DFT results

r2SCAN+rVV10 predicts that an N atom (bonded to 2 N) of intact adsorbed benzotriazole on clean Ge(100)-p(2×2) with buckled dimers (areal coverage of 0.78 per square nanometer) has a shortest bond length N-N of 1.30 Å, a longest bond length N-N of 1.32 Å and a height above the adsorbate-free surface's top heavy atom of 0.9 Å.